Calculated properties

Zr3N2 [R-3c] by DFT-r2SCAN → shear modulus 122 GPa, Young's modulus 306 GPa
Y3BiO6 [R-3] by r²SCAN+rVV10 → elongation of the equilibrium shape 1.07, flatness of the equilibrium shape 1, share of the equilibrium shape on its main form of face 23 %, mean surface energy of the equilibrium shape 1.13 J/m², formation energy of a 5 nm particle -3.059 eV per atom, sphericity of the equilibrium shape 0.96